{"formula": "rhombohedral CrLaO3", "case": "-1.5% (10-10) biaxial strain", "xc": "DFT (PBEsol)", "net moment [μB per atom]": 0.00}
{"formula": "Gd3Se2F4", "sg": "I4/mmm", "case": "same cell size and shape as Gd3S2F4", "xc": "HSE06 hybrid DFT", "net moment [μB per atom]": 2.40}
{"formula": "Pt2Co", "sg": "Immm", "case": "parallel spins", "xc": "vdW-DF2", "net moment [μB per atom]": 0.88}
{"formula": "Co4HfSc3", "sg": "Pmmm", "case": "+1.5% (001) biaxial strain", "xc": "r2SCAN meta-GGA", "net moment [μB per atom]": 0.20}